In5Al2As6Sb (No. 8), neutral interstitial H, supercell size: 28 atoms, reference: pure elements
functional: HSE06
remark: doubtful: it includes the strain energy of another functional's geometry
formation energy: 1.93 eV

Al4PAs2Sb (No. 38), neutral missing Al atom (next to 2 As and 2 P), supercell size: 32 atoms, reference: pure elements
functional: r2SCAN
formation energy: 4.52 eV